Computed values

SrPdBi (Pnma) was studied in r²SCAN+rVV10, where its magnetic moment equals 0.00 Bohr magnetons per atom. Within r²SCAN, VIrSb (F-43m) is found to have a magnetic moment of 0.00 Bohr magnetons per atom.